Computed values

Calculations on tetragonal zirconium oxide with HSE12 yield a calculated band-gap energy of 6.23 eV. In experiments on it, the band gap is 5.8 eV (tetragonal).